Formula; Space group; Theory; Result
Pt2GaSb; #187; r2SCAN meta-GGA; "reflectivity at 450 nm 57 %; reflectivity at 550 nm 55 %; reflectivity at 633 nm 57 %; reflectivity at 650 nm 56 %"
YPt7Si2; #139; r2SCAN meta-GGA; density of electronic states at εF 0.27 per eV per atom